{"compound": "NaLi2Au4", "space_group": "I4/mmm", "method": "DFT (r2SCAN)", "magnetic moment [μB per atom]": 0.00}
{"compound": "As₃Be₂Ca₂Cu", "space_group": "P3m1", "method": "r2SCAN+rVV10", "magnetic moment [μB per atom]": 0.00}
{"compound": "Na5HfAs3", "space_group": "P21/c", "method": "DFT (r2SCAN)", "magnetic moment [μB per atom]": 0.00}
{"compound": "C16 NiZr₂", "space_group": "I4/mcm", "method": "DFT (r2SCAN)", "magnetic moment [μB per atom]": 0.00}